With rev-vdW-DF2, we obtain for a parallel bilayer of H-MoTe2 in AbA BcB stacking (sites lettered from the bottom, anions in capitals, doped by two symmetric gates, carriers at 300 K, atoms held fixed) (remark: not checked against measurements; rough if the carriers fill a light pocket) a Fermi energy minus valence-band-edge energy at a sheet hole density of 3×10¹³ cm⁻² of 14 meV, a Fermi energy minus valence-band-edge energy at a sheet hole density of 1×10¹³ cm⁻² of 49 meV, a Fermi energy minus valence-band-edge energy at a sheet hole density of 0.3×10¹³ cm⁻² of 81 meV, an electron chemical potential referenced to the conduction band minimum (CBM) at n2D = 0.3×10¹³ cm⁻² of -83 meV, an electron chemical potential referenced to the conduction band minimum (CBM) at n2D = 1×10¹³ cm⁻² of -50 meV and an electron chemical potential referenced to the conduction band minimum (CBM) at n2D = 3×10¹³ cm⁻² of -16 meV.
With HSE06, we obtain for an O-vacancy defect near the Al2O3–4H-SiC(0001) interface (5.3 Å into amorphous Al2O3 from interface 2 (C face, (000-1), of 4H-SiC), site bonded to 3 Al) (remark: one site in one model) a net spin moment of the cell at charge 0 of 0.00 μB and a d_min(Al–Al) across the vacancy, q = 0 of 2.48 Å.
Calculations on C on Si's site at the 30° Shockley partial in Si (space group Fd-3m) (Burgers vector 1/6⟨112⟩, line along ⟨110⟩, glide plane (111), core structure: glide set, with its core atoms paired along the line, one defect per 15.4 Å of line) with dielectric-dependent r2SCAN hybrid on r2SCAN geometries (remark: the same calculation in r2SCAN missed its lab check) yield a dislocation binding energy of the defect with charge 0, positive if attractive of 0.66 eV.
With HSE06 ΔSCF on r2SCAN geometries, we obtain for C on N's site next to a vacancy of O in Si2N2O (space group Cmc21) (charge -1, atom: C with 3 Si at 1.75 to 1.76 Å, part of the defect) (remark: such values missed their lab check) a C 1s binding energy minus that of carbon substituting for nitrogen in charge state -1 of 0.12 eV.
With r2SCAN+rVV10, we obtain for a ferroelectric Pca2_1 Hf0.5Zr0.5O2(001) film sandwiched between Ti-terminated TiN(111) electrodes under short-circuit conditions (8 cation planes thick, ordered alloy, rock-salt TiN strained to fit the film, abrupt single-domain model, polarization counted from cubic fluorite, with 1/2 F added for each outermost cation at its top interface, at the top electrode) (remark: this method missed its lab check; sensitive to spin; includes any change in the interface's bonding) an electron barrier change ΔΦn upon polarization switching (away from the electrode minus toward it) of -0.19 eV, a thick-film-scaled ΔΦB for electrons (P away from electrode − P toward electrode) of -0.20 eV and an effective screening length of the metal–ferroelectric interface of -0.016 Å.
Calculations on a single oxygen vacancy with 2 extra F near the amorphous SiO2/amorphous InGaZnO4 heterointerface (model 2) (depth in a-InGaZnO4 = 0.5 Å, relative to interface 1) with r²SCAN (remark: one site in one model; includes a wider rearrangement of the stack; a lower structure may be missing; not checked against measurements) yield a passivation reaction energy referenced to F2 molecules, with the Fermi level at mid-gap of amorphous InGaZnO4 (negative = exothermic) of -7.08 eV and a passivation reaction energy (negative if exothermic) from 2 HF, releasing H2, Fermi level at mid-gap of amorphous InGaZnO4 of -1.44 eV.
Calculations on a Nb substitutional on Si in beta-Si3N4 (net magnetization 1 μB (q = 0), 2 μB (q = -1)) with DD-r2SCAN yield a trap level Et − Ev (0/-) of 4.39 eV and a trap depth Ec − Et (0/-) of 2.56 eV.
Calculations on c-Si (Fd-3m) at a substitutional Al doping level of 9.2×10²⁰ cm⁻³ (atomic fraction 1.85%) (neutral dopants in a periodic supercell, undoped r2SCAN lattice parameters, without SOC) with LAK on r2SCAN geometries (remark: not checked against measurements) yield a rigid-band EV − EF of the undoped host at the same hole density of 0.283 eV and an electronic density of states at EF from the undoped band structure, held rigid with the same number of valence band holes of 5.2e+21 per eV per cm³.